Q: What does r2SCAN+rVV10 give for a reorganized form of the bare monoclinic HfO2 (001) facet after HCl adsorption to a coverage of 11.4 nm⁻² (in-plane supercell area: 1.05 nm2) (remark: a rebuilt layer, which a real surface needn't reach)?
A: The mean Bader charge (added Cl bonded to 1 Hf) is -0.65 e and the mean Cl-Hf bond length (added Cl bonded to 1 Hf) is 2.428 Å.